{"compound": "amorphous Ga-Zn oxide (Ga:Zn = 1:1)", "system": "Zn atom (bonded to 4 O; 3.42 Å from the defect) at interstitial H (charge -1; as H on metal; nearest metals Zn at 1.6 Å, Zn at 1.8 Å, Ga at 2.9 Å, Zn at 3.2 Å and Zn at 3.3 Å)", "method": "r²SCAN", "remark": "such values missed their lab check; a learned potential made the glass; usually not the lowest form at this charge; the sign means little, as η is near 1", "⁶⁷Zn quadrupolar coupling constant C_Q [MHz]": 32.1, "EFG asymmetry parameter η": 0.90}
{"compound": "a free-standing (101) film of 6 cation layers cut from tetragonal (P42/nmc) HfO2", "system": "indexed on a 3.6 × 3.6 × 5.2 Å cell, with 2 H2O taken up on each face, doped with 2 La for Hf and 1 O vacancy per 45 Å² cell, dopants in the outermost cation layer at the face with the lower vacuum level before doping", "method": "LDA on r²SCAN+rVV10 geometries", "remark": "not checked against measurements; includes the doped film's leaving its phase; includes a lasting rearrangement of the host; sensitive to the arrangement of H", "Δ(ΔE_vac) on doping (higher minus lower vacuum-level face of the undoped film) [eV]": 2.26}
{"compound": "gaseous MoO2(N(CH3)2)(acac)", "system": "acac: acetylacetonate", "method": "ωB97X-D3(BJ)", "μ [D]": 6.08}
{"compound": "S substituting for Cu at the (101)[010] symmetric tilt grain boundary in θ-CuAl2", "system": "1.08 solute atoms per nm²", "method": "RPBE", "remark": "not checked against measurements; a lower structure of the clean boundary exists", "most-stable-site segregation energy, bulk CuAl2 same-site reference, negative when bound [eV]": -0.52}